First-principles data

compound & symmetry & method & ρ [g/cc] & average nearest-neighbour interatomic distance [Å] & a-axis length [Å] & b [Å] & unit-cell parameter c [Å] & conventional-cell β [degrees] \\
\hline
Ba2ZnO2Br2 & C2/m & HSE06 & 4.986 & 2.456 & 11.84 & 4.253 & 8.243 & 121.4 \\